First-principles data

Formula  Symmetry  Theory  Result
La-Ir-Pt-Zn compound La2IrPtZn  P4/nmm, No. 129  r²SCAN  average net Bader charge per La atom 1.47 e; average net Bader charge per Ir atom -1.67 e; average net Bader charge per Pt atom -1.56 e; average net Bader charge per Zn atom 0.29 e
tantalum aluminum germanide (Ta4AlGe)  P4/mcc, No. 124  r²SCAN  electron occupation of the 5d subshell per tantalum atom 4.0; Ta 5d-band center vs. E_F (occupied states) -2.30 eV; electron occupation of the 3p subshell per aluminum atom 2.4; Al 3p-band center vs. E_F (occupied states) -3.38 eV; electron occupation of the 4s subshell per germanium atom 1.2; Ge 4s-band center vs. E_F (occupied states) -10.28 eV